Simulation summary

| Formula | Space group | System | Method | Surface energy [J/m2] |
|---|---|---|---|---|
| NiAl₂ (001) | Immm, no. 71 | slab thickness = 16.0 Å | DFT-PBE | 1.59 |
| P2-sodium cobalt oxide (112̄0) | - | slab thickness = 4.4 Å | DFT-PBE | 1.42 |